Computed values

Ba6 Bi3 O2 (#139) | r²SCAN+rVV10 | bulk modulus 34 GPa
Cr1 Pt1 Rh2 (#123) | r2SCAN | bulk modulus 233 GPa